Calculated properties

* Zn₂CdMgO₄ in Pmm2, orthorhombic: PET-OMAD-S+D3(BJ) (machine-learned potential) G_VRH 31.34 GPa, VRH Young's modulus 87.02 GPa, polycrystalline Poisson's ratio ν (Hill average) 0.388, polycrystalline longitudinal elastic wave velocity v_l 5.590 km/s, aggregate shear-wave velocity V_S 2.388 km/s, Debye temperature from elastic constants 346.1 K
* TaRbSBr₄ in C2, monoclinic: PET-OMat-S+D3(BJ) (machine-learned potential) G_VRH 8.93 GPa, VRH Young's modulus 22.06 GPa, polycrystalline Poisson's ratio ν (Hill average) 0.235, polycrystalline longitudinal elastic wave velocity v_l 2.321 km/s, aggregate shear-wave velocity V_S 1.366 km/s, Debye temperature from elastic constants 144.0 K